DFT (r2SCAN) run on Ag4Cu3Al (No. 25), (100) plane strained biaxially by +1% finished: density of states N(E) averaged over approximately EF ± 0.2 eV = 0.274 states/eV per atom, elastic strain energy = 1.110 meV atom⁻¹, avg. in-plane stress (+ = tension) = 1.438 GPa
DFT (PBEsol) run on Ti4GaC2Bi (No. 187), +1.5% [0001] uniaxial strain finished: density of states N(E) averaged over approximately EF ± 0.2 eV = 0.484 states/eV per atom
DFT (PBE) run on TiNi (Pmma), at 9 GPa finished: density of states N(E) averaged over approximately EF ± 0.2 eV = 1.000 states/eV per atom, mean Fermi velocity ⟨vF⟩ = 2.834 10⁵ m/s
LDA (VWN) run on PbGeMo2Te6 (No. 146), (0001) plane strained biaxially by +3% finished: density of states N(E) averaged over approximately EF ± 0.2 eV = 0.591 states/eV per atom, spin polarization near the Fermi level = 31.68 %, largest local spin magnetic moment μ_spin = 1.584 μ_B